Simulation summary

YNbCo2Sb2 (Pmn21); DFT (r2SCAN); energy separation ΔE to the next valence band: 0.00 eV
CaAl2SiO6 (No. 14); DFT (r2SCAN); energy separation ΔE to the next valence band: 0.10 eV
Ti3Pd4As4 (No. 121); DFT (r2SCAN); energy separation ΔE to the next valence band: 0.00 eV
Tb(SO4)(OH) (No. 14); DFT (r2SCAN); energy separation ΔE to the next valence band: 0.00 eV
Rb2KInF6 (Fm-3m); DFT (r2SCAN); energy separation ΔE to the next valence band: 0.00 eV
KCeAuSe3 (Cmcm); r²SCAN+rVV10; energy separation ΔE to the next valence band: 0.10 eV
K2SrCdBi2 (No. 26); r²SCAN+rVV10; energy separation ΔE to the next valence band: 0.00 eV
KAgBiCl5 (No. 15); r²SCAN+rVV10; energy separation ΔE to the next valence band: 0.02 eV
Na4Er3YSe8 (No. 166); r²SCAN+rVV10; energy separation ΔE to the next valence band: 0.00 eV
NaRaIrH6 (No. 216); DFT (r2SCAN); energy separation ΔE to the next valence band: 0.00 eV
C16H10Cu3N7S3 (No. 1); r²SCAN+rVV10; energy separation ΔE to the next valence band: 0.02 eV
Ba2In2O5 (No. 121); DFT (r2SCAN); energy separation ΔE to the next valence band: 0.34 eV
KNaSO4 (No. 164); DFT (r2SCAN); energy separation ΔE to the next valence band: 0.00 eV
KVTeO5 (No. 14); DFT (r2SCAN); energy separation ΔE to the next valence band: 0.00 eV
Ca2Ti6O11N2 (No. 8); DFT (r2SCAN); energy separation ΔE to the next valence band: 0.14 eV
Cs3PtH5 (No. 127); DFT (r2SCAN); energy separation ΔE to the next valence band: 0.80 eV
Rb2Ga2O(PO4)2 (No. 2); DFT (r2SCAN); energy separation ΔE to the next valence band: 0.00 eV
Rb4Sm3BiS8 (No. 166); r²SCAN+rVV10; energy separation ΔE to the next valence band: 0.30 eV
Cs2H2F (C2/m); r²SCAN+rVV10; energy separation ΔE to the next valence band: 0.44 eV
TmAgS2 (I41md); DFT (r2SCAN); energy separation ΔE to the next valence band: 0.00 eV
Rb4Nd3SmSe8 (R-3m); r²SCAN+rVV10; energy separation ΔE to the next valence band: 0.00 eV
BaZnSbH (No. 156); DFT (r2SCAN); energy separation ΔE to the next valence band: 0.00 eV
LiCu2TaSe4 (No. 111); r²SCAN+rVV10; energy separation ΔE to the next valence band: 0.28 eV
KLi6TaO6 (R-3m); DFT (r2SCAN); energy separation ΔE to the next valence band: 0.14 eV